[r2SCAN+SOC] TiNb2Ru3 (P-3m1), (10-10) surface, 3.8 Å film: work function = 3.94 eV
[DFT (PBEsol)] HfIn2(001) surface (I4_1/amd, no. 141), 6.7 Å film: work function = 4.14 eV
[HSE06 hybrid DFT] Mn5FeCo6(010) surface (Cmmm, no. 65), 11.9 Å film: work function = 3.96 eV
[HISS] CmAs(001) surface (Fm-3m, no. 225), 14.5 Å film: work function = 4.09 eV
[r2SCAN meta-GGA] ScGeO(100) surface (P4/nmm, no. 129), 9.2 Å film: work function = 3.61 eV
[r2SCAN+SOC] Ba8AuIn2(110) surface (C2/m, no. 12), 11.2 Å film: work function = 2.39 eV
[DFT (PBEsol)] K2VBr6, (111)-oriented slab, about 12 Å thick (on the ordered crystal's own axes), with Ag for the outermost K: work function = 5.86 eV
[HSE06 hybrid DFT] TaPt3Ni(110) surface (C2/c, no. 15), 8.5 Å film: work function = 4.77 eV
[r2SCAN+SOC] Ti4Rh5Al(110) surface (P4/mmm, no. 123), 8.2 Å film: work function = 4.33 eV
[r2SCAN meta-GGA] W2MoCrN4(11-20) surface (P-6m2, no. 187), 7.0 Å film: work function = 4.45 eV
[optPBE-vdW] TiTa(100) surface (Cmmm, no. 65), 9.3 Å film (remark: doubtful: the cells may differ in a second way, such as a distortion that only some of them made, so their differences needn't come from the stated change): work function = 4.63 eV
[rMS-RPBEl] ScFeSi(100) surface (P4/nmm, no. 129), 11.7 Å film: work function = 3.81 eV
[r2SCAN meta-GGA] V5Ga3 (I-4m2), (100) surface, 3.6 Å film: work function = 4.18 eV
[r2SCAN+rVV10] CaIrNiP2(100) surface (I-4m2, no. 119), 3.9 Å film: work function = 3.91 eV
[r2SCAN+SOC] LaPdAuGe2 (P4/nmm), (100) surface, 8.8 Å film: work function = 4.06 eV
[HSE06 hybrid DFT] Hf4ZrC2N3(110) surface (I4mm, no. 107), 9.1 Å film: work function = 2.42 eV